First-principles data

HfCu<sub>3</sub>S<sub>4</sub> (P-43m, #215) by LDA (remark: doubtful: the average over energy may be far from the value at the Fermi level itself, and can even change the other way) => DOS within ~0.2 eV of E<sub>F</sub> 0.887 states/eV per atom
Au<sub>2</sub>Al (P-62m, #189) by GGA-PBEsol => DOS within ~0.2 eV of E<sub>F</sub> 0.333 states/eV per atom
Zr2S (P-3m1) by GGA-PBEsol => DOS within ~0.2 eV of E<sub>F</sub> 0.462 states/eV per atom, ⟨v<sub>F</sub>⟩ 3.286 10⁵ m/s
LaNiO3 (Imma), +2.25% shear strain between [010] and [001] by GGA-PBEsol => DOS within ~0.2 eV of E<sub>F</sub> 0.367 states/eV per atom, energy relative to the unstrained structure 1.339 meV/atom, stress in shear 1.742 GPa
ScAgCuGa (F-43m, #216) by LDA => DOS within ~0.2 eV of E<sub>F</sub> 0.369 states/eV per atom, ⟨v<sub>F</sub>⟩ 6.067 10⁵ m/s
Ta<sub>4</sub>N<sub>3</sub> (I4/mmm, #139) by optB88-vdW => DOS within ~0.2 eV of E<sub>F</sub> 0.319 states/eV per atom
WCrSi<sub>2</sub>C<sub>4</sub> (P3m1, #156), fixed WMoSi<sub>2</sub>C<sub>4</sub> cell by vdW-DF-cx => DOS within ~0.2 eV of E<sub>F</sub> 0.406 states/eV per atom, spin polarisation in the vicinity of the Fermi level 9.36 %, maximum local spin moment 1.949 μB
TiNbRu<sub>2</sub> (P4/mmm, #123), shear strain of +1.2% between the [100] and [001] directions by AM05 => DOS within ~0.2 eV of E<sub>F</sub> 0.997 states/eV per atom, ⟨v<sub>F</sub>⟩ 3.281 10⁵ m/s, energy relative to the unstrained structure 0.607 meV/atom, stress in shear 1.081 GPa